Task: estimate the rev-vdW-DF2 result for the band of the twist of CH2 bonded to C and N (mixed with the umbrella of CH3 bonded to C; the higher in wavenumber of 2 such; one mode per cell) at the reacting site after the step O-H* + SiMe3(NEt2) → O-SiMe2(NEt2)* + CH4 on amorphous SiO2 surface with 4.1 OH groups per nm² (1.5 nm² cell) (remark: such values missed their lab check in r2SCAN+rVV10; one small patch, and a learned potential made the glass; the product may have lower forms).
Answer: harmonic frequency 1336 cm-1